DFT results

Compound; Case; Functional; Remark; ²H quadrupole coupling constant C_Q [MHz]; Quadrupolar asymmetry parameter η_Q
amorphous InGaZnO4; "H atom (neighbours Zn at 1.72 Å (which has 3 O), Zn at 1.72 Å (4 O); nearest O at 2.55 and 2.61 Å) at an O vacancy holding two H (charge 0; as two H on metals; the missing O was bonded to 1 Ga and 3 Zn; nearest metals Zn at 1.7 Å, Zn at 1.9 Å, Zn at 2.5 Å, Ga at 3.1 Å and In at 3.4 Å)"; r²SCAN; "such values missed their lab check, which had only other elements; a learned potential made the glass; the sign means little, as η is near 1"; -0.032; 0.99